| Formula | Symmetry | Theory | Excess of the least direct gap over the band gap by DD-r2SCANH [eV] |
|---|---|---|---|
| Zn4TeS3 | P-43m, #215 | DD-r2SCANH with spin-orbit coupling | 0.00 |
| Cs3GaSe3 | P21/c, #14 | DD-r2SCANH with spin-orbit coupling | 0.10 |
| orthorhombic LaYO3 | Pnma | DD-r2SCANH with spin-orbit coupling | 0.02 |
| Sc2Sn3O9 | P63/mcm, #193 | DD-r2SCANH with spin-orbit coupling | 0.12 |
| AgAsS | Pnma | DD-r2SCANH with spin-orbit coupling | 0.11 |
| Zn4TeSe3 | P-43m | DD-r2SCANH with spin-orbit coupling | 0.00 |
| chalcopyrite silver aluminum sulfide | - | DD-r2SCANH with spin-orbit coupling | 0.00 |
| spinel sodium tungstate | - | DD-r2SCANH with spin-orbit coupling | 0.00 |
| hexagonal Al4SiC4 | - | DD-r2SCANH | 0.72 |
| Al5Sb3Te3 | Pmm2, #25 | DD-r2SCANH with spin-orbit coupling | 0.05 |
| RbNaS2O7 | P-1, #2 | DD-r2SCANH with spin-orbit coupling | 0.03 |
| PdP4F12 | I-43m | DD-r2SCANH with spin-orbit coupling | 0.00 |
| HfGeSe3 | Pnma, #62 | DD-r2SCANH with spin-orbit coupling | 0.01 |
| Cd5OS4 | I-4m2 | DD-r2SCANH with spin-orbit coupling | 0.00 |
| Ba2Zn3F10 | C2/m, #12 | DD-r2SCANH with spin-orbit coupling | 0.05 |
| CuInMo2O8 | C2/c, #15 | DD-r2SCANH with spin-orbit coupling | 0.09 |
| Rb2LiYI6 | Fm-3m, #225 | DD-r2SCANH with spin-orbit coupling | 0.00 |
| Cd5Al2Te8 | I-4m2, #119 | DD-r2SCANH with spin-orbit coupling | 0.00 |
| MgCd2Te3 | Cc | DD-r2SCANH with spin-orbit coupling | 0.00 |
| Cd2OS | I-42d, #122 | DD-r2SCANH with spin-orbit coupling | 0.00 |
| K8NaAg7Bi8Cl40 | C2, #5 | DD-r2SCANH with spin-orbit coupling | 0.00 |
| Cd4ZnS5 | R3m, #160 | DD-r2SCANH with spin-orbit coupling | 0.00 |
| Li2HgSnSe4 | Pc, #7 | DD-r2SCANH with spin-orbit coupling | 0.00 |
| defect chalcopyrite HgGa2Te4 | I-4 | DD-r2SCANH with spin-orbit coupling | 0.00 |
| hawleyite (cadmium sulfide) | - | DD-r2SCANH with spin-orbit coupling | 0.00 |
| BaSn3S4 | Cm, #8 | DD-r2SCANH with spin-orbit coupling | 0.03 |
| Be2Ge2As3P | C2, #5 | DD-r2SCANH with spin-orbit coupling | 0.44 |
| cubic perovskite RbPaO3 | - | DD-r2SCANH with spin-orbit coupling | 0.48 |
| aluminum antimonide | - | DD-r2SCANH with spin-orbit coupling | 0.56 |
| monoclinic yttrium oxide | C2/m, #12 | DD-r2SCANH with spin-orbit coupling | 0.21 |
| calcium magnesium orthosilicate olivine | - | DD-r2SCANH | 0.00 |
| defect chalcopyrite zinc gallium telluride | - | DD-r2SCANH with spin-orbit coupling | 0.21 |